Computed values

[RPBE] bcc Mo Σ17 (1 -5 5)/(-7 -1 1) asymmetric grain boundary (61.9°) with interstitial C, site no. 61 of 64 in order of increasing energy from a machine-learning potential, 0.71 solutes per nm² (remark: not checked against measurements): energy change on moving the solute from its most stable site in bulk Mo to this site (negative if bound) = -0.06 eV